First-principles data

cuprite red copper oxide, +0.8% biaxial strain in the (001) plane by rigid-ion Morse (force field) -> frequency of the lowest Γ-point optical mode (negative values denote imaginary frequencies) -42.12 1/cm
CuAu-ordered Ga2SbAs [P-4m2] by LDA -> frequency of the lowest Γ-point optical mode (negative values denote imaginary frequencies) 61.80 1/cm
orthorhombic silicon(IV) sulfide by rev-vdW-DF2 -> frequency of the lowest Γ-point optical mode (negative values denote imaginary frequencies) 85.19 1/cm
NbWCo4 [#187] by PET-OMat-S (machine-learned potential) -> frequency of the lowest Γ-point optical mode (negative values denote imaginary frequencies) 33.45 1/cm